Task: estimate the r2SCAN+rVV10 on rev-vdW-DF2 geometries result for an ordered monolayer of the alcohol C10H5F17O (R-OH → RO* + H*, R = 1H,1H,2H,2H-perfluorodecyl, H* on a surface anion) on bare tetragonal SrTiO3(001), SrO-ended (remark: this kind of calculation missed its lab check).
Answer: surface density that minimises the energy per adsorbed molecule (1.65, 2.2 and 3.3 compared) 1.65 molecules/nm²

Task: estimate the r2SCAN ΔSCF on r2SCAN+rVV10 geometries result for a surface In atom (bonded to 3 P, and to N of the adsorbate; 0.3 Å below the adsorbate-free surface's top heavy atom) beside intact adsorbed SiMe3(NMe2) on bare InP(110) (coverage 0.68 per nm²) (remark: its lab check passed, but had no case like this).
Answer: ΔBE(In 3d5/2) vs. the substrate peak 0.06 eV, In 3d5/2 initial-state shift vs. the substrate line -0.14 eV and In 3d5/2 XPS shift due to final-state effects, measured from the substrate's own peak 0.20 eV

Q: What does r2SCAN with half a core hole give for an O atom (neighbours Ga at 1.86 Å (which has 4 O), In at 2.19 Å (5 O), In at 2.33 Å (5 O), In at 2.36 Å (5 O)) in amorphous InGaZnO4 of low density (5.24 g/cm³) (defect-free, quenched sample 5, 1 eV broadening, energy scale calibrated to ZnO's measured peak) (remark: such values missed their lab check; a learned potential made the glass)?
A: The onset energy of the oxygen K-edge NEXAFS spectrum at the 0.25 Mb level is 531.45 eV, the absorption-weighted mean photon energy ⟨E⟩ at the O K edge from 528 to 548 eV is 538.69 eV, the photon energy of the 1st of 2 absorption maxima at the oxygen K edge is 533.3 eV and the O K-edge XAS peak position (peak 2 of 2) is 539.2 eV.

Q: What does rev-vdW-DF2 give for the reaction Ru(CH2CHCHCH2)(PhEt)* → Ru(cyclo[C(CHCH3)CHCHCHCHCH])(CH2CHCHCH2)* + H* on Ru(0001) precovered with 3.8 NH per nm² (1.59 nm² cell, PhEt: ethylbenzene) (remark: this method missed its lab check on clean surfaces' barriers; a bond is so stretched that an adsorbate may be little more than its pieces)?
A: The barrier height from the adsorbed reactant to the transition state is 0.35 eV.

Q: What does r2SCAN with HSE06 band edges give for Sb substituting for Ga ($\mathrm{Sb_{Ga}}$) in ordered Ga$_{0.875}$Al$_{0.125}$As (F-43m, no. 216) (ordered alloy, Wyckoff position 4a, coordinated by 4 As at an average distance of 2.46 Å) (remark: spin-orbit coupling matters here, and is left out)?
A: The double donor level (+/2+) above E$_v$ is 0.71 eV, the double donor level (+/2+) below E$_c$ is 0.78 eV, the donor level (0/+) above E$_v$ is 1.16 eV and the donor level (0/+) below E$_c$ is 0.32 eV.

Q: What does r2SCAN with a full core hole give for an O atom (neighbours Zn at 1.86 Å (which has 3 O), Zn at 1.95 Å (4 O), Zn at 1.96 Å (4 O), Zn at 2.08 Å (4 O)) in amorphous GaZnO_x (Ga/Zn = 1/2) (non-defective cell, melt-quench realization 6, spectrum broadened by 1 eV, photon energies calibrated using the experimental ZnO peak) (remark: not checked against measurements; a learned potential made the glass)?
A: The peak absorption cross section at the oxygen K edge (1st peak out of 2) is 1.14 Mb and the cross section at the 2nd of 2 maxima in the O K-edge NEXAFS is 0.45 Mb.

Q: What does PBEsol ΔSCF on r2SCAN geometries give for a F–vacancy defect pair ($\mathrm{F_{Te}}$–$\mathrm{V_{Cd}}$) in cadmium telluride (CdTe) (charge +1, atom: Te with 1 Te at 2.81 Å and 2 Cd at 2.87 to 2.91 Å, 2.2 Å from the defect) (remark: such values missed their lab check, which had only other elements; less sure, as charge may have moved towards the hole)?
A: The ΔBE(Te 3d) vs. defect-free bulk is 0.58 eV.

Q: What does PBEsol ΔSCF on r2SCAN+rVV10 geometries give for an Al atom (bonded to 3 C, and to O of the surface) of intact adsorbed AlMe3 on low quartz SiO$_2$(10-10) with 7.6 vicinal hydroxyls per nm² (at a coverage of 0.76/nm²) (remark: its lab check passed, but had no case like this; its calibration, in a metal, may not carry over)?
A: The Al 2p3/2 BE (vs. E$_{vac}$ of the adsorbate-free surface, one-point calibration to experiment) is 77.90 eV.

Q: What does RPBE//rev-vdW-DF2 give for EtCp release from Al(N(CH$_3$)$_2$)2(EtCp)* to Al(N(CH$_3$)$_2$)2* on RuAl(110) terminated by both Al and Ru, with the EtCp remaining adsorbed as EtCp*?
A: The transition-state energy relative to the gas-phase reactant is -0.40 eV.

Task: estimate the r2SCAN meta-GGA result for a C–F defect pair ($\mathrm{C_{O}}$–$\mathrm{F_{O}}$) in α-aluminum oxide (charge state -3, C1 symmetry).
Answer: C–Al separation averaged over 3 neighbours of the defect's carbon atom (80-site supercell, single-k-point sampling) 1.908 Å, minimum F-Al bond distance at the defect in the 80-site cell with one k-point 1.781 Å and net spin magnetic moment 0 μB

Q: What does HSEsol give for a Li–Li defect pair ($\mathrm{Li_{Zn}}$–$\mathrm{Li_{Zn}}$) in zinc oxide (ZnO) (minimum-energy configuration at every charge state) (remark: not checked against measurements)?
A: The acceptor level (-/0) above E$_v$ is 0.70 eV, the pressure coefficient of ε(0/-1) − E$_V$ is -36 meV/GPa and the d[E$_C$ − ε(0/-1)]/dP is 50 meV/GPa.

Q: What does HISS give for an N vacancy plus O close to the interface between Al$_2$O$_3$ and the (0001) face of GaN (0.9 Å deep in GaN, interface 2, N-face (000-1) GaN/Al$_2$O$_3$) (remark: one site in one model; not checked against measurements)?
A: The final-minus-initial energy of the passivation reaction, exchanging atoms with molecular O$_2$, at E$_F$ = E$_v$ + E$_g$/2 of GaN is -5.32 eV and the passivation reaction energy (negative if exothermic) from H2O, releasing H2 (Fermi level at mid-gap of GaN) is -2.57 eV.